First-principles data

With RPBE//rev-vdW-DF2, we obtain for CCHCCHCO/Ru(0001) (remark: the same calculation in rev-vdW-DF2 missed its lab check) a ΔEf (vs. CH4(g), H2O(g), H2(g)) of 6.91 eV.